Calculated properties

GGA-PBEsol predicts that orthorhombic Ba2O5RbTa [Immm, No. 71] ((010) biaxial strain, ε = -0.8%) has a ΔE vs. the undeformed cell of 1.470 meV atom⁻¹ and an average in-plane stress (σ_xx + σ_yy)/2 (tensile > 0) of -1.703 GPa.